## PdPt2Sc4Zn [R-3m]
PBEsol + SOC results
electron-phonon resistivity at 300 K: 41 μΩ-cm

## LaIr2GeSi [I4mm]
r2SCAN results
electron-phonon resistivity at 300 K: 17 μΩ-cm

## LaPt5 [P6/mmm]
PBEsol + SOC results
electron-phonon resistivity at 300 K: 31 μΩ-cm

## HoNiAl [P-62m]
r2SCAN results
electron-phonon resistivity at 300 K: 40 μΩ-cm

## Al3B2Ru4 [P4/mmm]
r2SCAN results
electron-phonon resistivity at 300 K: 17 μΩ-cm

## Bi4Sc5Se [I4/mmm]
PBEsol + SOC results
electron-phonon resistivity at 300 K: 70 μΩ-cm

## C2SiTi3 [P6_3/mmc]
r2SCAN results
electron-phonon resistivity at 300 K: 19 μΩ-cm
measured: resistivity 22.2 μΩ cm (312 MAX phase, ceramic, 298 K)

## Hg2In2Sr [I4/mmm]
PBEsol + SOC results
electron-phonon resistivity at 300 K: 20 μΩ-cm